Q: What does GGA-PBEsol give for rhombohedral CeIr3 (R-3m)?
A: The energy of formation is -0.54 eV/atom.

Task: estimate the GGA-PBE result for the (101) face of tetragonal AgAu (P4/mmm) (t_film = 7.0 Å).
Answer: density of states within about 0.2 eV of the Fermi level 0.268 states/eV per atom

Q: What does GGA-PBE give for orthorhombic MnFeCo2Ni4 (Pmm2)?
A: The density of states within about 0.4 eV of the Fermi level is 0.956 states/eV per atom, the spin polarisation near the Fermi level is -18.46 % and the largest spin moment on one atom is 3.119 μB.

Q: What does SevenNet-0 (machine-learned potential) give for a neutral vacant oxygen site (Va_O) (next to 1 Ga and 3 In) in hexagonal ordered InGa0.5Al0.5O3 (P-6m2) (30-atom supercell, referenced to the pure elements)?
A: The defect formation energy is 4.37 eV.

Q: What does GGA-PBE give for the (11-20) surface of 4H-ZnS (P63mc) (9.6 Å film)?
A: The electron affinity is 3.68 eV.
In experiments on ZnS (phase not stated), the electron affinity is 3.9 eV (300 K).

Task: estimate the GGA-PBEsol result for a tin substitutional on indium (Sn_In) (11-fold site) in trigonal Pd2In3 (P-3m1) (1 in every 18 substituted) (remark: doubtful).
Answer: density of states within about 0.4 eV of the Fermi level 0.336 states/eV per atom

Task: estimate the PBE+D3(BJ) result for the (010) surface of Cu2Al3 (C2/m) (17.5 Å film) (remark: doubtful: it includes the strain energy of another functional's geometry).
Answer: surface energy 1.66 J/m2

Task: estimate the PBE+D3(BJ) result for an atomically thin sheet of 3R-niobium(IV) sulfide (N = 4 layers).
Answer: work function 6.10 eV

Q: What does rev-vdW-DF2 give for a platinum substitutional on gold (Pt_Au) in P-aurous bromide (6.25% Pt doping) (remark: doubtful)?
A: The net spin moment of the cell is 0.312 μB and the largest spin moment on one atom is 0.108 μB.

Q: What does rev-vdW-DF2 give for an arsenic substitutional on tellurium (As_Te) (site 2 of 3) in trigonal ordered W0.5Mo0.5Se0.5Te1.5 (P3m1) (1 in every 12 substituted)?
A: The calculated gap between filled and empty levels is 0.000 eV.

Q: What does GGA-PBEsol give for a neutral vacant niobium site (Va_Nb) (next to 1 C and 3 O) in monoclinic Nb2CO2Se (P2_1) (24-atom supercell, referenced to the pure elements)?
A: The defect formation energy is 4.44 eV.

Task: estimate the GGA-PBE result for an aluminum substitutional on silicon (Al_Si) (3-fold site) in rhombohedral Si2CGe (R3m) (1 in every 14 substituted).
Answer: lattice constant a 3.421 Å, lattice constant c 18.22 Å, mean distance from the doped site to its 3 nearest neighbours 2.150 Å and change in volume per atom 0.745 %

Q: What does GGA-PBEsol give for orthorhombic Ta2Mo (Fmmm)?
A: The density of states within about 0.2 eV of the Fermi level is 0.915 states/eV per atom and the mean Fermi velocity is 5.498 10⁵ m/s.

Q: What does PET-OMat-S (machine-learned potential) give for monoclinic Na4ScNbN4 (P2/m)?
A: The volume is 16.5 Å³/atom.

Q: What does WC give for a titanium substitutional on zirconium (Ti_Zr) (site 3 of 3) in trigonal ordered Hf0.5Zr0.5N (P3m1) (16.7% Ti doping)?
A: The density of states within about 0.4 eV of the Fermi level is 0.339 states/eV per atom.

Q: What does MACE-MPA-0+D3(BJ) (machine-learned potential) give for LaGe2TaO8 (I-4m2)?
A: The volume is 12.8 Å³/atom.

Q: What does GGA-PBEsol give for the (001) face of tetragonal niobium digermanide (I4/mmm) (t_film = 4.2 Å)?
A: The work function is 4.40 eV.

Q: What does GGA-PBEsol give for an atomically thin sheet of diarsenic triselenide?
A: The ionization energy is 5.20 eV.

Q: What does LDA give for a neutral vacant sulfur site (Va_S) (next to 3 Sn) in rhombohedral ZrSn3S8 (R-3m) (cell size N_atoms = 24)?
A: The calculated widest gap near the Fermi level is 0.328 eV and the calculated gap between filled and empty levels is 0.328 eV.

Task: estimate the revTPSS result for the (110) surface of thortveitite-type Mg2As2O7 (C2/m) (15.3 Å film) (remark: doubtful: the cells may differ in a second way, such as a distortion that only some of them made, so their differences needn't come from the stated change).
Answer: calculated band gap 3.74 eV

Q: What does GGA-PBEsol give for cubic MnCo3 (Pm-3m) (remark: doubtful)?
A: The volume is 10.0 Å³/atom.

Q: What does LDA give for a neutral vacant silver site (Va_Ag) in orthorhombic silver(I) nitrite (Imm2) (32-atom supercell, referenced to the pure elements) (remark: doubtful: it includes the strain energy of another functional's geometry)?
A: The defect formation energy is 0.82 eV.

Task: estimate the optB88-vdW result for an atomically thin sheet of monoclinic ordered SnS1.25Se0.75 (Cm) (1L) (remark: doubtful).
Answer: ionization energy 6.45 eV

Task: estimate the optB86b-vdW result for the (11-20) surface of CoAg (P-6m2) (9.3 Å film) (remark: doubtful: it includes the strain energy of another functional's geometry).
Answer: surface energy 1.23 J/m2